Simulation summary

[r2SCAN on HSE06 geometries] baddeleyite-type hafnium dioxide, tantalum atom occupying a hafnium lattice site neighboring a magnesium atom occupying a hafnium lattice site, charge 0, spin 1/2, about C1 symmetry, nucleus: O with 3 Hf at 2.04 to 2.18 Å, 2.73 Å from the atom with the most spin (remark: this charge is never the stable one): quadrupole coupling eQVzz/h of ¹⁷O = 1.22 MHz, net spin on the atom (in its Voronoi cell) = 0.058 electrons